First-principles data

Crystal & Space group & System & expt. & Theory & Remark & Computed band-gap energy [eV] \\
\hline
Ge$_3$N$_8$SiSn$_2$ & Pm, no. 6 & [100] axis strained uniaxially by +3% & - & HSE06@PBE & - & 2.7 \\
Mo$_2$S$_3$Se & - & freestanding sheet, -1.2% equibiaxial in-plane strain & - & DFT (LDA) & - & 1.7 \\
BaO$_6$SrZr$_2$ & Fm$\bar{3}$m, no. 225 & ε$_{biax}$ = +1.6% in the (111) plane, all other strains zero & - & HSE06@PBE & - & 5.0 \\
Al$_3$As$_4$Ga & P$\bar{3}$m1, no. 164 & ε$_{biax}$ = -3.6% in the (11$\bar{2}$0) plane, all other strains zero & unstrained Ga0.25Al0.75As (alloy, F-43m): band gap 2.0 eV (300 K, indirect, Schottky barrier photoresponse) & DFT (PBEsol) & - & 0.0 \\
CdMg$_2$O$_3$ & Immm, no. 71 & biaxially strained by +3% in the (001) plane & - & HSE06@PBE & - & 3.0 \\
pyrochlore La$_2$O$_7$Ti$_2$ & - & - & La2O7Ti2 (monoclinic perovskite, P21): band gap 3.8 eV & DFT (PBEsol) & - & 2.9 \\
Mg$_2$O$_6$SiTi & R3, no. 146 & - & - & PBE+U & - & 3.6 \\
Br$_4$SnSr & P4/nmm, no. 129 & - & - & HSE06@PBE & - & 3.3 \\
S$_4$VZr & Pc, no. 7 & without spin polarization & - & B3LYP & - & 0.0 \\
rocksalt ClLi & Fm$\bar{3}$m, no. 225 & P = 3 GPa & ClLi (NaCl structure, Fm-3m) at ambient pressure: band gap 9.4 eV & PBE0 & - & 9.0 \\
CGePb$_2$ & P3m1, no. 156 & P = 1 GPa & - & DFT (PBE) & - & 0.0 \\
HfO$_8$Si$_2$Sn & Pm, no. 6 & keeping the SnGeSi$_2$O$_8$ lattice & - & DFT (PBEsol) & - & 2.5 \\
S$_5$Se$_3$SnW$_3$ & P3m1, no. 156 & uniaxial strain ∥ [11$\bar{2}$0]: -4.5%, transverse dimensions constant & - & GFN1-xTB (tight binding) & doubtful: it relaxed to a cell whose proportions differ from the given one's by over 8% & 0.0 \\
Br$_2$Cu$_2$Se & Pmmm, no. 47 & P = 4 GPa & - & DFT (LDA) & doubtful: it relaxed to a cell whose proportions differ from the given one's by over 8% & 0.0 \\
CaMnFeP2 & I-4m2 & - & - & AM05 & - & 0.0 \\
Mg$_3$O$_4$Zn & Cmmm, no. 65 & - & - & PBEsol0 & - & 5.9 \\
Sn$_2$Te$_6$Ti & P$\bar{3}$m1, no. 164 & - & - & r2SCAN+rVV10 & - & 0.0 \\
BiO$_3$Sc & R3c, no. 161 & - & - & rSCAN & - & 3.5 \\
V2NbTa2C5 & Immm & -1.2% uniaxial strain along [010] & - & DFT (PBE) & - & 0.0 \\
GaInP$_2$ & P3m1, no. 156 & ε$_{biax}$ = +1.6% in the (0001) plane, all other strains zero & GaInP2 (phase not stated): band gap 1.83 eV (p-type layer in tandem cell) & HSE06@PBE & - & 1.0 \\
Al$_2$N$_3$Y & Immm, no. 71 & - & - & hybrid DFT (HSE06) & - & 2.5 \\
Ti2SeS & Pmm2 & +1.2% biaxial strain in the (010) plane & - & DFT (LDA) & - & 0.0 \\
MnN & I4/mmm, no. 139 & - & - & revPBE & - & 0.0 \\
Pb$_2$S$_3$Sn & I4/mmm, no. 139 & P = 1 GPa & - & LAK & - & 0.2 \\
KLiNb$_2$O$_6$ & R32, no. 155 & P = 6 GPa & - & HSE06@PBE & - & 3.9 \\
As$_2$CsF$_{12}$Tl & P$\bar{1}$, no. 2 & ε$_{biax}$ = -3.6% in the (001) plane, all other strains zero & - & HSE06@PBE & - & 5.9 \\
MoS$_8$VW$_2$ & Pmm2, no. 25 & [001] axis strained uniaxially by +2% & - & r2SCAN+rVV10 & - & 0.0 \\
Ag$_3$KLi$_4$S$_4$ & P$\bar{4}$3m, no. 215 & - & - & DFT (PBEsol) & - & 1.0 \\
Mg$_4$O$_8$SiTi & P3m1, no. 156 & - & - & HSEsol & - & 6.2 \\
h-BN & P63/mmc & -1.6% uniaxial strain along [1-100] & unstrained BN (hexagonal, P63/mmc): band gap 6.4 eV (approximate) & HSE06@PBE & doubtful: the k-points may have missed a band edge, or a crossing of bands & 4.8 \\
AlAuO$_2$ & C2/m, no. 12 & keeping the AuCrO$_2$ lattice & - & DFT (PBEsol) & - & 0.5 \\
Ca$_2$HN & P$\bar{3}$m1, no. 164 & - & - & DFT (r2SCAN) & - & 2.0 \\